DFT results

| compound | system | functional | W-O distance (bond to the leaving group) [Å] | W-F distance (new bond) [Å] | angle between the new bond and the bond to the leaving group [degrees] |
|---|---|---|---|---|---|
| intermediate of the WO2(OH)-OWO2OH + HF reaction (WO3 cluster model, W–O cleavage, in water) | 1 further explicit water, etchant at 1 mol/L, a path on which the metal first binds the new group; at this point: with the bond whole and a new group other than water on the metal | B3LYP-D4/C-PCM | 1.959 | 1.918 | 153 |